{"formula": "ordered InAs0.25P0.75(100) surface", "sg": "Amm2, #38", "case": "terminated by In2P2 over In2AsP, from the bulk band edges", "xc": "r²SCAN+rVV10", "VBM depth below vacuum [eV]": 5.28}
{"formula": "Ba4Bi2O(001) surface", "sg": "I4/mmm, #139", "case": "terminated by Ba over Bi, from the bulk band edges", "xc": "r²SCAN+rVV10", "VBM depth below vacuum [eV]": 3.57}
{"formula": "SnV4O12", "sg": "C2", "case": "(100) surface, ending in 2 O (out of 3 O) over O, O, V, V, O (out of 3 O) and O, from the bulk band edges", "xc": "hybrid DFT (HSE06)", "VBM depth below vacuum [eV]": 10.48}
{"formula": "AlB2O6Sc(01-12) surface", "sg": "R-3, #148", "case": "terminated by BO over 2 O, from the bulk band edges", "xc": "hybrid DFT (HSE06)", "VBM depth below vacuum [eV]": 9.27}
{"formula": "brannerite-type MnO6V2(001) surface", "case": "terminated by O over V, from the bulk band edges", "xc": "hybrid DFT (HSE06)", "VBM depth below vacuum [eV]": 6.33}
{"formula": "Ba2Cu2S5Th(001) surface", "sg": "C2/m, #12", "case": "terminated by S over Th, from the bulk band edges", "xc": "DFT (r2SCAN)", "VBM depth below vacuum [eV]": 4.41}
{"formula": "SSr3Te2(10-12) surface", "sg": "P-3m1, #164", "case": "terminated by SSr3Te2 over SSr3Te2, from the bulk band edges", "xc": "r²SCAN+rVV10", "VBM depth below vacuum [eV]": 4.50}
{"formula": "ordered Ba0.75Sr0.25F2(102) surface", "sg": "I4/mmm, #139", "case": "terminated by Ba3SrF8 over Ba3SrF8, from the bulk band edges", "xc": "DFT (r2SCAN)", "VBM depth below vacuum [eV]": 7.16}
{"formula": "Fe2(SO4)3", "sg": "R-3", "case": "(0001) surface, ending in Fe over 3 O, from the bulk band edges", "xc": "r²SCAN+U", "VBM depth below vacuum [eV]": 8.27}
{"formula": "ZnAs2", "sg": "P21/c", "case": "(001) surface, ending in ZnAs over ZnAs and 2 As, from the bulk band edges", "xc": "DFT (r2SCAN)", "VBM depth below vacuum [eV]": 4.61}
{"formula": "LiNdO6Ti2(100) surface", "sg": "Pmc2_1, #26", "case": "terminated by half a layer of LiO over O, from the bulk band edges", "xc": "hybrid DFT (HSE06)", "remark": "4f levels left out", "VBM depth below vacuum [eV]": 8.31}
{"formula": "Cu2HgSe2SiTe2(100) surface", "sg": "C2, #5", "case": "terminated by half a layer of Cu over Te, from the bulk band edges", "xc": "hybrid DFT (HSE06)", "VBM depth below vacuum [eV]": 4.93}